When Zn on C's site in 3C-SiC in F-43m (charge +1, 3 unpaired electrons, no free-carrier scattering) is calculated with PBEsol (partly with r2SCAN force constants) + T-matrix and Boltzmann transport (remark: the same calculation in r2SCAN missed its lab check on dopants that give free carriers; the defect's scattering is probably a little low; leaves out scattering by the defect's spin or reorientation; may not be converged in the phonon mesh; from a small supercell, whose images affect the defect strongly), the κL at 300 K with 1 × 10¹⁷ defects/cm³ is 479 W/(m·K), the kL (300 K, defect conc. 1e18 cm⁻³) is 456 W/(m·K), the phonon contribution to the thermal conductivity at 300 K with 1 × 10¹⁹ defects per cm³ is 365 W/(m·K) and the lattice thermal conductivity (LTC) with 1 × 10^20 defects/cm^3 at T = 300 K is 191 W/(m·K).